{"compound": "Ga_Si in RhSi(011) (MnP type, Si termination, depth 2.6 Å)", "system": "cell edges b₀ < a₀ < c₀", "method": "BEEF-vdW on rescaled rev-vdW-DF2 geometries", "remark": "the same calculation in rev-vdW-DF2 missed its lab check on pure metals", "substitutional impurity formation energy (μ_Ga set by gaseous GaH3 minus 3/2 H2, μ_Si by bulk solid Si) [eV]": -0.70, "seg. energy (ref. like site at depth 4.2 Å, negative favors this site) [eV]": -0.03}
{"compound": "a free-standing (111) film of 2 cation layers cut from polar orthorhombic (Pca21) ZrO2", "system": "polar axis c, in-plane lattice relaxed, with areas as cut, bare, faces named by its polarization as cut", "method": "r²SCAN+rVV10", "remark": "not checked against measurements; the film left that phase as it relaxed, and what it became depends on the search", "average bond length d_avg of O coordinated to 3 metal atoms at the surface with negative polarization charge [Å]": 2.13, "average Bader charge of 3-fold cation-coordinated oxygen at the negatively polarized surface [e]": -1.32, "average bond length d_avg of O coordinated to 4 metal atoms at the surface with negative polarization charge [Å]": 2.16, "average Bader charge of 4-fold cation-coordinated oxygen at the negatively polarized surface [e]": -1.35}
{"compound": "Ti on Ga's site with added H near the interface of amorphous HfO2 on amorphous InGa3Zn2O8", "system": "3.0 Å into the amorphous InGa3Zn2O8 from interface 1", "method": "DFT (r2SCAN)", "remark": "one site in one model; includes a wider rearrangement of the stack; not checked against measurements", "Eb(H) at EF = EV of a-InGa3Zn2O8 (vs. free H atom, Eb > 0 means bound) [eV]": 4.95, "binding energy Eb referenced to an isolated H atom, positive for a bound state, for the Fermi level at the middle of the amorphous InGa3Zn2O8 band gap [eV]": 4.09, "energy released on binding a free H atom, with the Fermi level at the conduction-band minimum of amorphous InGa3Zn2O8 [eV]": 3.24}
{"compound": "vapor-phase oxidative addition reaction between Ir(acac)(CO) and HI yielding IrH(acac)I(CO)", "system": "acac: acetylacetonate", "method": "r²SCAN-D4//ωB97X-D3(BJ)", "remark": "the same calculation in ωB97M-V missed its lab check on transition metals' reaction enthalpies", "ΔrH(298 K) [kJ mol⁻¹]": -244.1}
{"compound": "reaction TaBr5(g) + 7/3 [AlCl3]2(g) + 7 H2(g) → Al3Ta(s) + 5/3 AlBr3(g) + 14 HCl(g)", "method": "RPBE//rev-vdW-DF2", "remark": "this method missed its lab check, putting depositions too far uphill", "electronic reaction energy ΔEr [eV]": 13.24, "reaction free energy at 200 °C with each gas at 1 bar [eV]": 9.34, "reaction free energy at 300 °C with each gas at 1 bar [eV]": 8.55, "reaction free energy at 400 °C with each gas at 1 bar [eV]": 7.77}
{"compound": "amorphous HfO2 with 6.7 OH per 100 Å² of surface", "system": "reaction O-H* + EtI → O-C2H5* + HI (EtI = iodoethane), 1.19 nm² supercell", "method": "ωB97M-V//r²SCAN+rVV10", "remark": "not checked against measurements; one patch of a glass that a learned potential made", "energy of the adsorbed products relative to the separated reactants [eV]": -0.11, "reaction energy including product desorption, relative to the separated reactants [eV]": 0.28, "desorption energy of the gaseous by-product [eV]": 0.39}
{"compound": "H⁺ release from C7H5NO4 forming C7H4NO4⁻ in aqueous medium", "system": "ligand, in any protonation state: dipicolinate", "method": "LC-ωPBE-D3(BJ)/SMD//B3LYP-D4 with no outer waters and a literature proton hydration energy", "remark": "the same calculation in ωB97M-V/SMD missed its lab check; the method's mean absolute error on like measurements is 3.8 log units", "pKa (25 °C)": 2.9}
{"compound": "amorphous Al2O3 with 7.2 OH per 100 Å² of surface", "system": "reaction Mo(CO)6 → Mo(CO)5* + CO at a full inhibitor layer of butyl(dimethylamino)dimethylsilane (bound by SiMe2(nBu)(NMe2) + H* → SiC6H15* + C2H7N; 2.7 per nm²), less one molecule per cell,, 1.11 nm² supercell, gas pressure 10 Pa", "method": "transition-state theory on r²SCAN+rVV10", "remark": "not checked against measurements; one patch of a glass that a learned potential made; the reference layer relaxed to a lower form; the slab has a lower form; with estimated vibrations", "log10(r_net / s⁻¹) per site at 150 °C, competing reactions neglected": -14.3, "log10(r_net / s⁻¹) per site at 250 °C, competing reactions neglected": -11.6, "log10(r_net / s⁻¹) per site at 350 °C, competing reactions neglected": -9.8}
{"compound": "Al in place of one Ir atom 4.6 Å below the stepped Ir(211) surface", "method": "RPBE on rescaled rev-vdW-DF2 geometries", "remark": "the same calculation in rev-vdW-DF2 missed its lab check on pure metals", "formation energy of substitutional Al on the Ir site (referenced to the elemental solids) [eV]": -1.31}
{"compound": "Sn(NMe2)4 adsorbed on bare Cu(111)", "system": "coverage 0.67 per nm², intact", "method": "r²SCAN+rVV10", "remark": "this method missed its lab check; partly dissociated, with a bond stretched by over 18%; at best metastable, as a reacted form is lower in r2SCAN+rVV10", "binding energy to the surface (negative if bound) [eV]": -2.51}
{"compound": "amorphous InGaZnO_x (In/Ga/Zn molar ratio 2/1/2)", "system": "O atom (neighbours Ga at 1.82 Å (which has 4 O), Zn at 1.88 Å (4 O), In at 2.13 Å (6 O)), defect-free, melt-quenched sample 2", "method": "HSE06 ΔSCF on r²SCAN geometries", "remark": "not checked against measurements; a learned potential made the glass", "O 1s binding energy relative to the average for oxygen in the defect-free film [eV]": 0.33}
{"compound": "(001) rs-MgO/rs-CaO SL", "system": "repeated bilayers of 1 and 1 cation planes, free of stress, P4/mmm symmetry, pseudocubic axes chosen so that a ≤ b", "method": "DFT (LDA)", "remark": "the same calculation in PBEsol on the r2SCAN+rVV10 structure missed its lab check", "high-frequency dielectric constant along a": 3.68, "clamped-ion permittivity along the b axis": 3.68, "high-frequency dielectric constant along c": 3.64}
{"compound": "Al(CH3CH(CH2)CH3)(iPr-amd) adsorbed on Al-terminated θ-CuAl2(001)", "system": "iPr-amd: N,N'-diisopropylacetamidinate", "method": "r²SCAN+rVV10//rev-vdW-DF2", "remark": "the same calculation in rev-vdW-DF2 missed its lab check", "formation energy w.r.t. Al(s) + CH4(g) + NH3(g) + H2(g) [eV]": 8.11}
{"compound": "amorphous InGaZnO4 (a-InGaZnO4)", "system": "In atom (bonded to 5 O; to 6 O without the defect; 3.27 Å from the defect) at an O vacancy holding one H (charge -1; as H on metal; the missing O was bonded to 2 In and 1 Zn; nearest metals In at 1.9 Å, Zn at 2.2 Å, In at 2.2 Å, Ga at 3.3 Å and Ga at 3.6 Å)", "method": "DFT (r2SCAN)", "remark": "such values missed their lab check, which had only other elements; a learned potential made the glass; it may ionize in a larger cell; metals trap two of the electrons, and in HSE06 such forms are almost never as stable as charge +1; includes a lasting rearrangement of the glass", "¹¹⁵In NMR quadrupolar coupling parameter C_Q [MHz]": -176, "asymmetry ηQ of the quadrupole coupling tensor": 0.69}
{"compound": "adlayer of dmbd on Ru/Si-terminated CsCl-type RuSi(110)", "system": "0.97 nm² cell, dmbd: 2,3-dimethylbutadiene", "method": "optB88-vdW//rev-vdW-DF2", "remark": "not checked against measurements", "adsorption energy per adsorbate averaged over the adlayer, 1.0 per square nanometre, negative if bound [eV]": -1.41, "adsorption energy per adsorbate averaged over the adlayer, 2.1 per square nanometre, negative if bound [eV]": -1.13, "adsorption energy per adsorbate averaged over the adlayer, 3.1 per square nanometre, negative if bound [eV]": -0.78}
{"compound": "wurtzite Al0.67Sc0.33N with Si on 18.8% of the cation sites and compensating vacancies on 6.25% of the cation sites", "system": "stress-free, one quasi-random Al20Sc16Si9N48 cell", "method": "r²SCAN+rVV10", "mean atomic charge of Al from Bader analysis [e]": 2.49, "mean atomic charge of Sc from Bader analysis [e]": 1.88, "mean atomic charge of Si from Bader analysis [e]": 3.15, "mean atomic charge of N from Bader analysis [e]": -2.26}